compound & space group & method & CBM effective mass [mₑ] \\
\hline
Cs$_{3}$NaAu$_{4}$ & Pm$\bar{3}$m & DFT (PBEsol) & 0.29 \\